{"formula": "decomposition of adsorbed Al(CH₃)₃ to adsorbed Al(CH₃)₂ and adsorbed CH₃ on Mo(110) with 10.7 preadsorbed F atoms per nm²", "case": "1.12 nm² cell", "xc": "r2SCAN+rVV10//rev-vdW-DF2", "remark": "the same calculation in rev-vdW-DF2 missed its lab check on clean surfaces' barriers; the layer has a lower arrangement that the search missed; the saddle has no imaginary mode on a rigid slab; the layer rearranges into a higher form than its reference, and a lower one may exist", "apparent activation energy relative to the gas-phase reactant [eV]": -1.48}
{"formula": "the reaction Ru(acac)3* → Ru(acac)2* + acac* on Ru(0001) precovered with 7.5 H per nm²", "case": "1.59 nm² cell, acac: acetylacetonate", "xc": "rev-vdW-DF2", "remark": "this method missed its lab check on clean surfaces' barriers; any barrier to entering the layer is left out; DFT didn't follow the whole path", "apparent activation energy relative to the gas-phase reactant [eV]": -2.51}